First-principles data

Calculations on NiAs-type SnCu (P63/mmc) (+1.2% biaxial strain in the (10-10) plane) with PET-OMAD-S (machine-learned potential) (remark: without LO-TO splitting) yield a highest zone-center phonon of 219 cm⁻¹.
Calculations on Zn7S3Te4 (Imm2, orthorhombic) with GGA-PBEsol (remark: without LO-TO splitting) yield a highest zone-center phonon of 322 cm⁻¹.